DFT results

Compound; Symmetry; System; Method; Remark; Surface energy [J/m²]
BaPdSiGe2; I4mm; (100) surface, 9.0 Å film; r2SCAN+SOC; doubtful: it includes the strain energy of another functional's geometry; 0.76
rhombohedral intermetallic CoNi(10-11) surface; R-3m; d_slab = 8.5 Å; MEAM (force field); -; 1.98
tetragonal intermetallic VMn₂Zn(110) surface; P4/mmm; d_slab = 6.2 Å; SevenNet-l3i5 (machine-learned potential); -; 2.13
Zr4TiN5; I4/m; (110) surface, 10.0 Å film; HSE03; doubtful: it includes the strain energy of another functional's geometry; 2.29
trigonal intermetallic Co₂Ag₃Cu(11-20) surface; P3m1; d_slab = 4.0 Å; HSE06; doubtful: it includes the strain energy of another functional's geometry; 0.91
orthorhombic intermetallic YbNiGa(001) surface; Pnma; d_slab = 11.0 Å; HSE06; doubtful: it includes the strain energy of another functional's geometry; 1.10
B19 AuTi martensite(100) surface; -; d_slab = 4.6 Å; PBEsol+SOC; doubtful: it includes the strain energy of another functional's geometry; 1.72
VWSn; I4/mmm; (110) surface, 6.7 Å film; PBEsol; -; 2.02
tetragonal CuUPO(100) surface; P4/nmm; d_slab = 7.4 Å; MACE-MPA-0 (machine-learned potential); -; 1.24
Ti3Ta2C4; C2/m; (001) surface, 13.0 Å film; r2SCAN; -; 2.70
orthorhombic dicalcium stannate(100) surface; Pbam; d_slab = 5.7 Å; SG4; doubtful: it includes the strain energy of another functional's geometry; 1.57
rhombohedral intermetallic Ta₃Nb₃Pt₂(10-10) surface; R32; d_slab = 8.4 Å; HSE03; doubtful: it includes the strain energy of another functional's geometry; 2.74
tetragonal intermetallic SrAg₄(100) surface; I4/mmm; d_slab = 6.4 Å; r2SCAN; -; 0.78
tetragonal plutonium(III) oxybromide(100) surface; P4/nmm; d_slab = 4.0 Å; PBEsol+U; doubtful: it includes the strain energy of another functional's geometry; 0.39
monoclinic intermetallic La₈AgCu₂(110) surface; C2/m; d_slab = 14.8 Å; HISS; doubtful: it includes the strain energy of another functional's geometry; 0.91
rhombohedral intermetallic Y₄RuIr₂(10-11) surface; R-3m; d_slab = 8.1 Å; r2SCAN; -; 1.42